Computed values

1. N3≡Ga• + SH near the polar-face Si$_{3}$N$_{4}$/GaN interface, 0.6 Å into the GaN from interface 1, the Ga face, (0001), of GaN against Si3N4: HISS (remark: one site in one model; shallow levels aren't counted; a lower structure may be missing; the passivant also bonds to other atoms; a nearby site is lower; a lower state of another sort isn't counted; its depth differs with its charge) stable charge with the Fermi level at the VBM of GaN 2 e, stable charge with the Fermi level at the CBM of GaN 0.00 e
2. Ga vacancy near the pseudomorphic Al$_{0.25}$Ga$_{0.75}$N/GaN(0001) interface, 3.5 Å into the Al0.25Ga0.75N from interface 2, the N face, (000-1), of GaN against Al0.25Ga0.75N, at a site bonded to 4 N: HSE06 (remark: one site in one model; shallow levels aren't counted; the defect moves or rebonds away from this site; includes a wider rearrangement of the stack) stable charge with the Fermi level at the VBM of GaN 4 e, stable charge with the Fermi level at the CBM of GaN -3 e
3. •N≡Ga3 dangling bond with an added F, near the interface of SiO$_{2}$ on polar-face GaN, 1.1 Å into the GaN from interface 2, the N face, (000-1), of GaN against SiO2: HISS (remark: one site in one model; shallow levels aren't counted; a lower structure may be missing; the passivant doesn't stay bonded at the defect; the defect moves or rebonds away from this site; the carrier is trapped on other atoms nearby) stable charge with the Fermi level at the VBM of GaN 1 e, stable charge with the Fermi level at the CBM of GaN -2 e
4. an O vacancy with 2 N in place of 2 O beside it near the interface of Al2O3 on GaN(0001), 0.8 Å into the amorphous Al2O3 from interface 1, the Ga face, (0001), of GaN against Al2O3: r2SCAN (remark: one site in one model; shallow levels aren't counted; involves a charge at which two N have bonded as N2 or its anion; the defect moves or rebonds away from this site; includes a wider rearrangement of the stack) stable charge with the Fermi level at the VBM of GaN 4 e, stable charge with the Fermi level at the CBM of GaN 0.00 e
5. nitrogen vacancy with an added fluorine atom near the interface of Al$_{2}$SiO$_{5}$ deposited on GaN(0001), 1.5 Å into the GaN from interface 1, the Ga face, (0001), of GaN against Al2SiO5: HISS (remark: one site in one model; shallow levels aren't counted; its depth differs with its charge) stable charge with the Fermi level at the VBM of GaN 2 e, stable charge with the Fermi level at the CBM of GaN 0.00 e